Simulation summary

1. trigonal Ta3Co7FeAl in #156: PBEsol ΔHf -0.3 eV atom⁻¹
2. rhombohedral MgPb3Se2Te2 in #160: PET-MAD-S 1.6 (machine-learned potential) ΔHf -0.7 eV atom⁻¹
3. trigonal Ni4Cu5In3 in #156: HSE06 ΔHf 0.0 eV atom⁻¹
4. tetragonal Fe6PtPdAg2 in #99: HSE06 ΔHf -0.1 eV atom⁻¹
5. Co2NiSn in P4/mmm: PBEsol (remark: doubtful: it relaxed to a cell whose proportions differ from the given one's by over 8%) ΔHf 0.0 eV atom⁻¹
6. trigonal Ti3Ni2Cu in #164: PBEsol ΔHf -0.3 eV atom⁻¹
7. monoclinic Zn2SnAs3 in #9: r2SCAN ΔHf -0.2 eV atom⁻¹
8. YBi in Pm-3m: r2SCAN ΔHf -0.7 eV atom⁻¹ [experimental value: YBi (NaCl type, Fm-3m): formation enthalpy = -44 kcal/mol]
9. hexagonal Ru3Ge in #194: PET-OMat-S (machine-learned potential) ΔHf 0.1 eV atom⁻¹
10. trigonal LaYSiN2O2 in #156: LAK ΔHf -2.2 eV atom⁻¹
11. Ti4PtNiAl6 in Imm2: mBEEF (remark: doubtful: it includes the strain energy of another functional's geometry) ΔHf -0.6 eV atom⁻¹
12. ZrPd6Bi in P4/mmm: PBEsol ΔHf -0.5 eV atom⁻¹
13. orthorhombic CaAu2GeS2Se2 in #18: mBEEF (remark: doubtful: it includes the strain energy of another functional's geometry) ΔHf -0.7 eV atom⁻¹
14. orthorhombic Hf5Co in #65: r2SCAN ΔHf 0.0 eV atom⁻¹
15. V2P in Pnma: PET-OMat-S (machine-learned potential) ΔHf -0.8 eV atom⁻¹
16. tetragonal Li3NbO4 in #121: r2SCAN ΔHf -2.6 eV atom⁻¹
17. tetragonal Bi3S3O2 in #139: r2SCAN+D3(BJ) ΔHf -0.9 eV atom⁻¹
18. orthorhombic CdHg4S2Se3 in #44: PET-OMAD-S (machine-learned potential) ΔHf -0.3 eV atom⁻¹
19. HfVS3Te in P3m1: r2SCAN+rVV10 ΔHf -1.3 eV atom⁻¹
20. cubic Mn3Si in #221: RPA@PBEsol (remark: doubtful: it includes the strain energy of another functional's geometry) ΔHf -0.2 eV atom⁻¹ [experimental value: Mn3Si (Fm-3m): formation enthalpy = -136.8 kJ/mol, or -0.35451 eV/atom]
21. tetragonal Ba5AgZn4 in #123: WC ΔHf -0.1 eV atom⁻¹
22. rhombohedral NiAu2AgIn2 in #160: PBEsol ΔHf 0.0 eV atom⁻¹
23. monoclinic GeMoSe3Te in #6: HSE06 (remark: doubtful: it includes the strain energy of another functional's geometry) ΔHf -0.1 eV atom⁻¹
24. Sn4Zn4SeSTe6 in P-1: WC (remark: doubtful: it includes the strain energy of another functional's geometry) ΔHf -0.3 eV atom⁻¹